Tl2PaI2Cl4 (No. 12) was studied in HSE06, where its calculated band-gap energy equals 3.09 eV.
C13H11N3O (No. 2) was studied in HSE06, where its calculated band-gap energy equals 3.57 eV.
Within r²SCAN+U, Ba2CrNbO6 (No. 225) is found to have a calculated band-gap energy of 2.35 eV.
KInBr3 (No. 147) was studied in HSE06, where its calculated band-gap energy equals 3.32 eV.
Within HSE06, BaVO2(AsO4) (No. 14) is found to have a calculated band-gap energy of 4.28 eV.
Within r²SCAN, MgV6Ge6 (No. 191) is found to have a calculated band-gap energy of 0.00 eV.
Na3NpO4 (No. 69) was studied in HSE06, where its calculated band-gap energy equals 3.22 eV.
zinc metagermanate (No. 62) was studied in GW (G0W0 from r²SCAN), where its calculated band-gap energy equals 4.45 eV.
Within HSE06, iron cobaltite (No. 74) is found to have a calculated band-gap energy of 2.29 eV.
C6H12N2O2S (No. 2) was studied in r²SCAN+rVV10, where its calculated band-gap energy equals 4.02 eV.
Within HSE06, C3H10Cu2N14 (No. 2) is found to have a calculated band-gap energy of 2.57 eV.
ScV3O9 (No. 15) was studied in HSE06, where its calculated band-gap energy equals 4.11 eV.
Within HSE06, Cs2Cu3ScF12 (No. 12) is found to have a calculated band-gap energy of 0.00 eV.
C18H18N4NiO6 (No. 2) was studied in HSE06, where its calculated band-gap energy equals 3.42 eV.
CmBrCl2 (No. 6) was studied in HSE06, where its calculated band-gap energy equals 5.05 eV.
Within HSE06, SrCuUS4 (P21/m) is found to have a calculated band-gap energy of 0.63 eV.
Within r²SCAN, AmZrF6 (No. 67) is found to have a calculated band-gap energy of 0.77 eV.
KMo2O6F (No. 15) was studied in HSE06, where its calculated band-gap energy equals 4.21 eV.
Within r²SCAN, Mg3WRh4 (P4/mmm) is found to have a calculated band-gap energy of 0.00 eV.
Within HSE06, Cs2LiRuCl6 (P-3m1) is found to have a calculated band-gap energy of 2.10 eV.
Within HSE06, Li5NiF8 (No. 65) is found to have a calculated band-gap energy of 3.30 eV.
Within HSE06, Cs3NdAc2Se6 (No. 12) (remark: 4f levels left out) is found to have a calculated band-gap energy of 2.99 eV.
Within HSE06, lithium hydrogen selenite (No. 19) is found to have a calculated band-gap energy of 5.92 eV.
Within r²SCAN, NiInHfS3 (No. 2) is found to have a calculated band-gap energy of 0.00 eV.